Simulation summary

## Mg2ZnO3 [P-3m1]
hybrid DFT (HSE06) results
calculated band gap: 4.99 eV

## BaAu11Zn [C2/m]
DFT (r2SCAN) results
density: 15.56 g/cm³
energy above competing phases: 13 meV/atom
cohesive energy: 3.40 eV/atom
states at Fermi level: 0.29 per eV per atom

## TiCrAs [P-62m]
DFT (r2SCAN) results
magnetic moment: 0.70 μB per atom

## Li3ScO3 [R-3]
DFT (r2SCAN) results
magnetic moment: 0.00 μB per atom

## CaMg3Cr8F48 [P-1]
r2SCAN+U+rVV10 results
bulk modulus: 23 GPa

## LiPt3B [P-62m]
DFT (PBEsol) results
density: 14.74 g/cm³
energy above competing phases: -50 meV/atom
states at Fermi level: 0.34 per eV per atom

## MnNiSi2 [P2_1]
r2SCAN+rVV10 results
shear modulus: 113 GPa
Young's modulus: 284 GPa

## V2PdC [P6_3/mmc]
DFT (r2SCAN) results
shear modulus: 99 GPa
Young's modulus: 259 GPa

## Sc3CuSi2 [Pnma]
DFT (r2SCAN) results
magnetic moment: 0.00 μB per atom

## Na2CdGe2Se6 [Cc]
r2SCAN+rVV10 results
bulk modulus: 26 GPa

## Bi3InS6 [P21/m]
hybrid DFT (HSE06) results
calculated band gap: 1.81 eV

## Pb7Bi4Se13(001) [C2/m]
DFT (r2SCAN) results
surface energy: 0.17 J/m²